V-Rh-Ga compound VRh2Ga [P4/mmm], copper substitutional on rhodium, 1-in-16 replacement by DFT-r2SCAN → electronic density of states near the Fermi level (within about 0.4 eV) 0.614 states/eV per atom
Pt2Se3Te [P3m1] by HSE06+D3(BJ) → electronic density of states near the Fermi level (within about 0.4 eV) 0.221 states/eV per atom
Ni5GaAs [P4/mmm], Co substituting for As, 1 in 4 by GAM → electronic density of states near the Fermi level (within about 0.4 eV) 0.879 states/eV per atom, spin polarization near E_F -28.63 %, total spin magnetic moment of the cell 3.882 μ_B, largest single-site spin moment (m_max) 2.131 μ_B
Ti-V compound TiV [P4/nmm], zirconium substitutional on titanium, 1-in-16 replacement by DFT-HSE06 → electronic density of states near the Fermi level (within about 0.4 eV) 0.925 states/eV per atom